DFT results

bare Ag(111), ordered monolayer of the carboxylic acid C5H10O2 (R-COOH → RCOO* + ½ H2, R = butyl), 5.56 molecules per nm², 2 per cell by rev-vdW-DF2 (remark: this kind of calculation missed its lab check; such tilts were far too large) → avg. tail tilt vs. surface normal 34 °